Ga₄Ni₅Ca₂ in Fmmm, orthorhombic | r2SCAN meta-GGA | interband part of Im ε(ω) at a photon energy of 0.5 eV: 95 | interband part of Im ε(ω) at a photon energy of 0.75 eV: 57 | interband part of Im ε(ω) at a photon energy of 1 eV: 34 | interband part of Im ε(ω) at a photon energy of 1.25 eV: 19 | interband part of Im ε(ω) at a photon energy of 1.5 eV: 16 | interband part of Im ε(ω) at a photon energy of 2 eV: 13
UBa₂Li₂S₅ in C2/m, monoclinic | r²SCAN shifted to the HSE06 gap | 589 nm refractive index along an indicatrix axis inclined at 22° to a: 2.18 | refractive index at 589 nm at 50° to the c axis: 2.30 | b-axis refractive index at 589 nm: 2.49
K₃H₂Br in P3̄m1, trigonal | r²SCAN+rVV10 | effective mass of electrons: 0.55 m_0
NaPb2ScO6 in R3 | r2SCAN meta-GGA | basal-plane hole effective mass: 6.0 m_0 | hole effective mass along c: 5.9 m_0
RaSrTe2 in R-3m | HSE06 hybrid DFT | computed min. direct gap: 2.95 eV | computed fundamental gap including spin–orbit effects: 2.13 eV | computed direct gap Eg,dir with spin-orbit coupling included: 2.66 eV
Nb₃B₂As in P6₃/mmc, hexagonal | r2SCAN meta-GGA | small-sphere absorption in water over the 400–700 nm range: 11 μm²/μm³ | small-sphere absorption in water over the 700–1350 nm range: 4.7 μm²/μm³
Y5HfZn6 in Immm | r2SCAN meta-GGA | mean Y Bader volume: 17.4 Å3 | mean Hf Bader volume: 18.8 Å3 | mean Zn Bader volume: 25.6 Å3
Cu₃Ba₂O₆ in Fmmm, orthorhombic | r2SCAN meta-GGA | ρλ along the worst axis: 110 ×10⁻¹⁶ Ω m² | current spin polarization: 100 %
BiPd₆Mg in P4/mmm, tetragonal | r2SCAN meta-GGA | unscreened free-carrier plasma energy ħω_p: 4.01 eV | lowest unscreened intraband plasma energy over electric-field directions: 3.85 eV | plasmonic quality factor −ε1/ε2 at 633 nm: 0.21 | fraction of incident sunlight absorbed by an opaque specimen: 38 % | visible transmittance T_vis at a film thickness of 10 nm: 18 % | energy width ΔE of the hyperbolic window: 0.00 eV
FeRu4Ga3 in I4/mmm | r2SCAN meta-GGA | shortest Fe–Ru bond length: 2.58 Å | shortest Ru–Ga bond length: 2.58 Å
In₄PtYb in Cmcm, orthorhombic | r2SCAN meta-GGA | shortest Pt–In bond length: 2.72 Å | shortest In–In distance: 3.02 Å | shortest Yb–In bond length: 3.19 Å
UScO₄ in P2₁/c, monoclinic | r²SCAN+U shifted to the HSE06 gap | refractive index extrapolated to infinite wavelength: 2.07 | ε∞: 4.29 | real refractive index (589 nm): 2.12 | double refraction at long wavelengths: 0.162 | Δn(589 nm): 0.172 | Vd: 32
Mn₂Ge in I4/mmm, tetragonal | r2SCAN meta-GGA | interband part of Im ε(ω) at a photon energy of 3 eV: 12 | interband part of Im ε(ω) at a photon energy of 5 eV: 8.8
NiCaP₄O₁₂ in C2/c, monoclinic | r²SCAN+U shifted to the HSE06 gap | 589 nm refractive index along an indicatrix axis inclined at 45° to a: 1.60 | b-axis refractive index at 589 nm: 1.61 | refractive index at 589 nm at 17° to the c axis: 1.62
LaTlTeSe in R3m, rhombohedral | HSE06 hybrid DFT | computed bandgap: 1.71 eV
GaPtMgCa in Amm2, orthorhombic | r2SCAN meta-GGA | bulk modulus B: 61 GPa